1. CaSiH (space group Cmcm): r2SCAN, from the Fermi surface mean plasma frequency 4.22 eV
2. PdTa2Se6 (space group No. 12): r2SCAN+rVV10, from the Fermi surface mean plasma frequency 1.58 eV